DFT results

Co$_{2}$NiSi$_{6}$ [Cmcm]
functional: PET-OMat-S (machine-learned potential)
energy difference ΔE with respect to the I4/mmm ordered configuration: -2.914 meV/atom